DFT results

LAK on r²SCAN geometries run on InGaZnO4 (amorphous), O atom (bonded to 2 In, 1 Ga and 1 Zn; 3.20 Å from the defect) at an O vacancy (charge 0; the missing O was bonded to 1 In, 1 Ga and 2 Zn; nearest metals Ga at 1.8 Å, In at 2.3 Å, Zn at 2.5 Å, Zn at 2.5 Å and Zn at 3.2 Å) (remark: such values missed their lab check; a learned potential made the glass) finished: ¹⁷O quadrupole coupling constant (C_Q) = 3.28 MHz
DFT-r2SCAN run on amorphous In-Ga-Zn oxide (In:Ga:Zn = 1:1:4), O atom (bonded to 1 Ga and 3 Zn; 2.92 Å from the defect) at an O vacancy holding one H (charge +1; as H on metal; the missing O was bonded to 4 Zn; nearest metals Zn at 1.9 Å, Zn at 2.1 Å, Zn at 2.4 Å, Zn at 2.8 Å and Zn at 2.9 Å) (remark: such values missed their lab check; a learned potential made the glass) finished: ¹⁷O quadrupole coupling constant (C_Q) = 2.26 MHz, asymmetry parameter of the nuclear quadrupole interaction = 0.44
LAK on r²SCAN geometries run on amorphous multicomponent oxide with In, Ga and Zn cations in a mole ratio of 1:3:2, O atom (bonded to 2 Ga and 1 Zn; 2.34 Å from the defect) at an O vacancy (charge +2; the missing O was bonded to 3 Ga; nearest metals Ga at 2.3 Å, Ga at 2.6 Å, Ga at 2.8 Å, Ga at 2.8 Å and Zn at 2.9 Å) (remark: such values missed their lab check; a learned potential made the glass) finished: ¹⁷O quadrupole coupling constant (C_Q) = 5.34 MHz
HSE06 on r²SCAN geometries run on amorphous multicomponent oxide with In, Ga and Zn cations in a mole ratio of 5:1:6, O atom (bonded to 4 Zn; 3.38 Å from the defect) at an O vacancy holding one H (charge +1; as H on metal; the missing O was bonded to 2 In and 2 Zn; nearest metals Zn at 2.0 Å, In at 2.3 Å, Zn at 2.4 Å, In at 2.5 Å and Zn at 2.9 Å) (remark: such values missed their lab check; a learned potential made the glass) finished: ¹⁷O quadrupole coupling constant (C_Q) = -3.55 MHz
HSE06 on r²SCAN geometries run on non-crystalline In-Ga oxide of metal composition In:Ga = 1:2, O atom (bonded to 3 In and 1 Ga; 3.31 Å from the defect) at an O vacancy (charge +2; the missing O was bonded to 2 In and 1 Ga; nearest metals Ga at 2.1 Å, In at 2.4 Å, In at 2.7 Å, Ga at 3.0 Å and Ga at 3.4 Å) (remark: such values missed their lab check; a learned potential made the glass) finished: ¹⁷O quadrupole coupling constant (C_Q) = 3.23 MHz
LAK on r²SCAN geometries run on non-crystalline In-Ga oxide of metal composition In:Ga = 1:1, O atom (bonded to 1 In and 2 Ga; to 2 In and 2 Ga without the defect; 2.29 Å from the defect) at an O vacancy (charge 0; the missing O was bonded to 1 In and 2 Ga; nearest metals Ga at 1.6 Å, In at 1.6 Å, Ga at 2.7 Å, Ga at 3.0 Å and In at 3.2 Å) (remark: such values missed their lab check; a learned potential made the glass; the sign means little, as η is near 1) finished: ¹⁷O quadrupole coupling constant (C_Q) = 3.22 MHz
HSE06 on r²SCAN geometries run on amorphous multicomponent oxide with In, Ga and Zn cations in a mole ratio of 3:1:1, O atom (bonded to 3 In and 1 Zn; 3.19 Å from the defect) at an O vacancy (charge +2; the missing O was bonded to 2 In, 1 Ga and 1 Zn; nearest metals Zn at 2.1 Å, In at 2.5 Å, In at 2.5 Å, Ga at 2.7 Å and In at 3.5 Å) (remark: such values missed their lab check; a learned potential made the glass; includes a lasting rearrangement of the glass) finished: ¹⁷O quadrupole coupling constant (C_Q) = -2.56 MHz
DFT-r2SCAN run on non-crystalline In-Zn oxide of metal composition In:Zn = 5:1, O atom (bonded to 2 In and 2 Zn; 3.10 Å from the defect) at interstitial H (charge -1; as a hydroxyl; nearest metals Zn at 2.1 Å, In at 2.5 Å, In at 2.5 Å, In at 2.6 Å and In at 3.2 Å) (remark: such values missed their lab check; a learned potential made the glass; it may ionize in a larger cell; metals trap two of the electrons, and in HSE06 such forms are almost never as stable as charge +1) finished: ¹⁷O quadrupole coupling constant (C_Q) = -2.35 MHz, asymmetry parameter of the nuclear quadrupole interaction = 0.87
HSE06 on r²SCAN geometries run on Ga2O3 (amorphous), O atom (bonded to 3 Ga at 1.83 to 1.91 Å), defect-free, melt-quenched sample 1 (remark: such values missed their lab check; a learned potential made the glass) finished: ¹⁷O quadrupole coupling constant (C_Q) = 6.23 MHz
LAK on r²SCAN geometries run on amorphous multicomponent oxide with In, Ga and Zn cations in a mole ratio of 3:1:2, O atom (bonded to 2 In and 1 Ga at 1.90 to 2.20 Å), defect-free, melt-quenched sample 2 (remark: such values missed their lab check; a learned potential made the glass) finished: ¹⁷O quadrupole coupling constant (C_Q) = 4.65 MHz
HSE06 on r²SCAN geometries run on In2O3 (amorphous), O atom (bonded to 4 In; 3.26 Å from the defect) at interstitial H (charge +1; as a hydroxyl; nearest metals In at 2.5 Å, In at 2.5 Å, In at 2.6 Å, In at 2.7 Å and In at 2.8 Å) (remark: such values missed their lab check; a learned potential made the glass) finished: ¹⁷O quadrupole coupling constant (C_Q) = 2.14 MHz
HSE06 on r²SCAN geometries run on non-crystalline In-Ga oxide of metal composition In:Ga = 3:1, O atom (bonded to 3 Ga; 3.56 Å from the defect) at interstitial H (charge -1; as H on metal; nearest metals Ga at 1.7 Å, In at 1.7 Å, Ga at 2.6 Å, In at 2.9 Å and In at 3.4 Å) (remark: such values missed their lab check; a learned potential made the glass; usually not the lowest form at this charge; includes a lasting rearrangement of the glass) finished: ¹⁷O quadrupole coupling constant (C_Q) = 3.92 MHz
HSE06 on r²SCAN geometries run on amorphous In-Ga-Zn oxide (In:Ga:Zn = 5:1:3), O atom (bonded to 2 In and 2 Zn; to 1 In and 2 Zn without the defect; 3.79 Å from the defect) at an O vacancy (charge 0; the missing O was bonded to 4 In; nearest metals In at 1.7 Å, In at 1.9 Å, In at 2.1 Å, In at 2.6 Å and Zn at 3.2 Å) (remark: such values missed their lab check; a learned potential made the glass; it may ionize in a larger cell) finished: ¹⁷O quadrupole coupling constant (C_Q) = -1.73 MHz
HSE06 on r²SCAN geometries run on amorphous In-Ga-Zn oxide (In:Ga:Zn = 4:2:3), O atom (bonded to 1 In and 3 Zn; 3.25 Å from the defect) at interstitial H (charge -1; as a hydroxyl; nearest metals Zn at 2.4 Å, Ga at 2.5 Å, Zn at 3.0 Å, In at 3.2 Å and Ga at 3.3 Å) (remark: such values missed their lab check; a learned potential made the glass; it may ionize in a larger cell; metals trap two of the electrons, and in HSE06 such forms are almost never as stable as charge +1; includes a lasting rearrangement of the glass; the sign means little, as η is near 1) finished: ¹⁷O quadrupole coupling constant (C_Q) = -1.78 MHz
HSE06 on r²SCAN geometries run on amorphous In-Ga-Zn oxide (In:Ga:Zn = 2:2:1), O atom (bonded to 2 In and 1 Ga; 1.71 Å from the defect) at interstitial H (charge +1; as a hydroxyl; nearest metals In at 2.3 Å, Ga at 2.6 Å, In at 2.6 Å, In at 2.7 Å and Ga at 2.9 Å) (remark: such values missed their lab check; a learned potential made the glass; the sign means little, as η is near 1) finished: ¹⁷O quadrupole coupling constant (C_Q) = 4.78 MHz
DFT-r2SCAN run on amorphous multicomponent oxide with In, Ga and Zn cations in a mole ratio of 2:1:3, O atom (bonded to 2 In and 1 Ga; 2.83 Å from the defect) at an O vacancy holding two H (charge +2; as one H on metal and a hydroxyl; the missing O was bonded to 1 In and 3 Zn; nearest metals Zn at 1.7 Å, Zn at 2.2 Å, Zn at 2.2 Å, In at 2.5 Å and Zn at 3.0 Å) (remark: such values missed their lab check; a learned potential made the glass) finished: ¹⁷O quadrupole coupling constant (C_Q) = 2.99 MHz, asymmetry parameter of the nuclear quadrupole interaction = 0.69
DFT-r2SCAN run on non-crystalline In-Zn oxide of metal composition In:Zn = 1:1, O atom (bonded to 1 In and 2 Zn; 3.09 Å from the defect) at an O vacancy holding one H (charge +1; as H on metal; the missing O was bonded to 2 In and 1 Zn; nearest metals In at 2.0 Å, Zn at 2.1 Å, In at 2.2 Å, In at 3.1 Å and Zn at 3.7 Å) (remark: such values missed their lab check; a learned potential made the glass) finished: ¹⁷O quadrupole coupling constant (C_Q) = 4.26 MHz, asymmetry parameter of the nuclear quadrupole interaction = 0.52
LAK on r²SCAN geometries run on amorphous In-Zn oxide (In:Zn = 1:3), O atom (bonded to 4 Zn; 3.29 Å from the defect) at an O vacancy holding two H (charge +2; as one H on metal and a hydroxyl; the missing O was bonded to 1 In and 3 Zn; nearest metals Zn at 1.9 Å, Zn at 1.9 Å, In at 2.4 Å, Zn at 2.5 Å and Zn at 3.0 Å) (remark: such values missed their lab check; a learned potential made the glass) finished: ¹⁷O quadrupole coupling constant (C_Q) = 0.75 MHz
LAK on r²SCAN geometries run on amorphous In-Ga-Zn oxide (In:Ga:Zn = 1:4:1), O atom (bonded to 2 Ga and 1 Zn at 1.88 to 1.91 Å), defect-free, quenched sample 2 (remark: such values missed their lab check; a learned potential made the glass) finished: ¹⁷O quadrupole coupling constant (C_Q) = 5.93 MHz
DFT-r2SCAN run on amorphous In-Ga-Zn oxide (In:Ga:Zn = 2:1:1), O atom (bonded to 3 Ga and 1 Zn; to 2 Ga and 1 Zn without the defect; 2.80 Å from the defect) at interstitial H (charge -1; as a hydroxyl; nearest metals Ga at 2.4 Å, Ga at 2.7 Å, In at 2.7 Å, Ga at 2.8 Å and Ga at 3.1 Å) (remark: such values missed their lab check; a learned potential made the glass; the structure isn't a minimum in HSE06; it may ionize in a larger cell; metals trap two of the electrons, and in HSE06 such forms are almost never as stable as charge +1) finished: ¹⁷O quadrupole coupling constant (C_Q) = 4.02 MHz, asymmetry parameter of the nuclear quadrupole interaction = 0.34